Calculated properties

* bare (111) facet of bixbyite-structured In₂O₃, ligand transfer O* + SOF2 → O-SOF* + F*, which hands F to a top In atom (originally bonded to 5 O), 1.78 nm² surface cell: r2SCAN+rVV10 fluorine-indium distance in the transition-state geometry, for the bond that forms 2.05 Å, sulfur-oxygen distance in the transition-state geometry, for the bond that forms 1.68 Å, sulfur-fluorine distance in the transition-state geometry, for the bond that breaks 2.23 Å, lower bound on the barrier's imaginary frequency along the reaction coordinate at the transition state 261 cm^-1